First-principles data

## 3R-MoSSe
r2SCAN+D3(BJ) results
length of lattice vector a: 3.237 Å
unit cell dimension c: 18.93 Å
calculated density: 6.003 g cm⁻³
average nearest-neighbor distance ⟨dNN⟩: 2.445 Å
average layer spacing d_avg: 6.311 Å

## HgMgSe2 (P63mc), Se-site Sb (next to 1 Hg and 3 Mg), site fraction 1/16
r2SCAN meta-GGA results
length of lattice vector a: 4.310 Å
unit cell dimension c: 14.10 Å
mean dopant–neighbour distance over the 4 closest atoms: 2.746 Å
change in average atomic volume: 1.573 %

## Ag2Se (Cmcm)
GGA-PBEsol results
length of lattice vector a: 4.603 Å
b: 7.765 Å
unit cell dimension c: 7.276 Å
calculated density: 7.527 g cm⁻³
average nearest-neighbor distance ⟨dNN⟩: 2.533 Å
shortest nearest-neighbor distance: 2.501 Å
experiment: Ag2Se (naumannite, P212121): density = 8.24 g/cm³ (calculated from X-ray cell)

## Zr2GeSiO8 (I-4)
GGA-PBEsol results
length of lattice vector a: 4.805 Å
unit cell dimension c: 10.50 Å

## Ca4Sb2Se (P-6m2)
GGA-PBEsol results
length of lattice vector a: 4.951 Å
unit cell dimension c: 11.20 Å
calculated density: 3.372 g cm⁻³
average nearest-neighbor distance ⟨dNN⟩: 2.958 Å
shortest nearest-neighbor distance: 2.808 Å

## Co5O8 (F-43m)
GGA-PBEsol results
length of lattice vector a: 7.928 Å

## SnGe2Si3N8 (Pm), Si-site Hf (site 1 of 3), site fraction 1/6
r2SCAN meta-GGA results
length of lattice vector a: 8.093 Å
b: 3.111 Å
unit cell dimension c: 8.007 Å
mean dopant–neighbour distance over the 4 closest atoms: 2.009 Å
change in average atomic volume: 5.004 %

## KLiTa2O6 (R3)
GGA-PBEsol results
length of lattice vector a: 5.526 Å
unit cell dimension c: 13.85 Å
calculated density: 6.854 g cm⁻³
average nearest-neighbor distance ⟨dNN⟩: 2.006 Å
average distance d_avg from Ta to the 6 nearest atoms: 1.987 Å

## A15 Nb3Pt (Pm-3n), Pt-site Au, site fraction 1/8
GGA-PBEsol results
length of lattice vector a: 5.133 Å
mean dopant–neighbour distance over the 12 closest atoms: 2.890 Å
change in average atomic volume: 0.366 %

## PtNiGeSi, slab cut parallel to the (110) plane, film thickness ca. 7 Å, Miller indices {110} referred to the underlying tetragonal lattice
GGA-PBEsol results
length of lattice vector a: 4.737 Å
b: 4.879 Å
average nearest-neighbor distance ⟨dNN⟩: 2.366 Å
separation of the outermost nuclei along the surface normal: 4.996 Å

## W3Mo2Ge4Si6 (I4mm)
GGA-PBE results
length of lattice vector a: 3.272 Å
unit cell dimension c: 40.24 Å

## CrFeO3 (R-3), Ti substituting for Cr, 1 in 8
GGA-PBEsol results
length of lattice vector a: 4.956 Å
unit cell dimension c: 13.62 Å
mean dopant–neighbour distance over the 6 closest atoms: 1.970 Å
change in average atomic volume: 0.629 %